DFT results

Formula  Space group  System  Method  Remark  Result
hexagonal tantalum molybdenum sulfide (TaMoS$_{4}$)  No. 187  -2.4% (0001) biaxial strain  GGA-PBE  -  average DOS within approximately ±0.2 eV of the Fermi level 0.384 states/eV per atom
tetragonal strontium tin lead oxide (Sr$_{2}$SnPbO$_{6}$)  No. 123  -  revPBE  doubtful  average DOS within approximately ±0.2 eV of the Fermi level 0.042 states/eV per atom
Cu3Au-type Au$_{3}$Pd  -  uniaxial ε_[001] = +3%, ε$_{⊥}$ = 0  WC  doubtful  average DOS within approximately ±0.2 eV of the Fermi level 0.326 states/eV per atom
RuCuAl4  P4/mmm  -0.75% biaxial strain in the (110) plane  GGA-PBE  -  average DOS within approximately ±0.2 eV of the Fermi level 0.342 states/eV per atom; strain-induced change in total energy 1.128 meV per atom; mean in-plane stress (negative in compression) -1.435 GPa
AuAg  P63/mmc  -  PBE+rVV10L  -  average DOS within approximately ±0.2 eV of the Fermi level 0.281 states/eV per atom; ⟨v$_{F}$⟩ 8.059 10⁵ m/s
orthorhombic intermetallic NbRhCoAg  No. 47  +2% (001) biaxial strain  WC  -  average DOS within approximately ±0.2 eV of the Fermi level 0.273 states/eV per atom; ⟨v$_{F}$⟩ 3.620 10⁵ m/s
monoclinic intermetallic Cu$_{3}$Zn$_{2}$Al$_{5}$  No. 8  uniaxial strain ∥ [001]: +2.4%  DFT-LDA  -  average DOS within approximately ±0.2 eV of the Fermi level 0.274 states/eV per atom; strain-induced change in total energy 2.288 meV per atom; uniaxial stress (+ tensile, − compressive) 2.030 GPa
orthorhombic tungsten titanium oxide (WTiO$_{4}$)  No. 65  -  TPSS  -  average DOS within approximately ±0.2 eV of the Fermi level 0.623 states/eV per atom
NbHfSr$_2$O$_6$  P4/mmm, No. 123  -  GGA-PBEsol  -  average DOS within approximately ±0.2 eV of the Fermi level 0.256 states/eV per atom
tetragonal intermetallic Na$_{3}$In  No. 139  at p = 6 GPa  r2SCAN meta-GGA  -  average DOS within approximately ±0.2 eV of the Fermi level 0.431 states/eV per atom; ⟨v$_{F}$⟩ 6.609 10⁵ m/s
monoclinic CuMg$_{2}$GeO$_{4}$  No. 8  uniaxial strain ∥ [001]: +1.5%  DFT-LDA  -  average DOS within approximately ±0.2 eV of the Fermi level 0.341 states/eV per atom
hexagonal magnesium silver boride (MgAgB$_{2}$)  No. 187  at p = 6 GPa  MS2  -  average DOS within approximately ±0.2 eV of the Fermi level 0.288 states/eV per atom; ⟨v$_{F}$⟩ 7.872 10⁵ m/s
monoclinic Mo$_{3}$TaCN  No. 8  +2.25% (001) biaxial strain  DFT-LDA  -  average DOS within approximately ±0.2 eV of the Fermi level 0.630 states/eV per atom
rhombohedral intermetallic Au$_{4}$AgPdSn$_{2}$  No. 160  keeping the Ni$_{4}$AgPdSn$_{2}$ lattice  GGA-PBEsol  -  average DOS within approximately ±0.2 eV of the Fermi level 0.269 states/eV per atom
rhombohedral In$_{2}$CTe  No. 160  +0.5% (0001) biaxial strain  GGA-PBEsol  -  average DOS within approximately ±0.2 eV of the Fermi level 0.018 states/eV per atom; strain-induced change in total energy 0.463 meV per atom; mean in-plane stress (negative in compression) 0.671 GPa
tetragonal barium bismuth niobium oxide (Ba$_{2}$BiNbO$_{6}$)  No. 123  at p = 8 GPa  DFT-LDA  -  average DOS within approximately ±0.2 eV of the Fermi level 0.152 states/eV per atom
PbGe3  P-6m2  -  GGA-PBEsol  -  average DOS within approximately ±0.2 eV of the Fermi level 0.174 states/eV per atom
monoclinic intermetallic Fe$_{3}$Co$_{2}$Pt  No. 10  (001) plane strained biaxially by +1.5%, remaining dimensions unchanged  GGA-PBE  -  average DOS within approximately ±0.2 eV of the Fermi level 0.753 states/eV per atom; spin polarization ratio near the Fermi energy -56.12 %; largest local spin magnetic moment μ$_{spin}$ 2.793 μ_B; strain-induced change in total energy 7.093 meV per atom; mean in-plane stress (negative in compression) 6.239 GPa
orthorhombic intermetallic FeCo$_{3}$  No. 25  -  rev-vdW-DF2  -  average DOS within approximately ±0.2 eV of the Fermi level 1.166 states/eV per atom; ⟨v$_{F}$⟩ 2.178 10⁵ m/s; spin polarization ratio near the Fermi energy -47.77 %; largest local spin magnetic moment μ$_{spin}$ 2.352 μ_B
monoclinic Cd$_{5}$Se$_{4}$Te  No. 12  at p = 0.5 GPa  LAK  -  average DOS within approximately ±0.2 eV of the Fermi level 0.077 states/eV per atom
tetragonal ScBN$_{2}$  No. 123  -  WC  doubtful  average DOS within approximately ±0.2 eV of the Fermi level 0.171 states/eV per atom
tetragonal intermetallic PtSn$_{4}$  No. 125  keeping the PtPb$_{4}$ lattice  GGA-PBEsol  doubtful  average DOS within approximately ±0.2 eV of the Fermi level 0.452 states/eV per atom
L12 TaCo3  Pm-3m  -  GGA-PBE  -  average DOS within approximately ±0.2 eV of the Fermi level 0.920 states/eV per atom; ⟨v$_{F}$⟩ 2.619 10⁵ m/s
hcp Pt  No. 194  -  r2SCAN meta-GGA  -  average DOS within approximately ±0.2 eV of the Fermi level 1.687 states/eV per atom; ⟨v$_{F}$⟩ 4.159 10⁵ m/s; structural energy difference ΔE relative to the fcc phase 58.07 meV per atom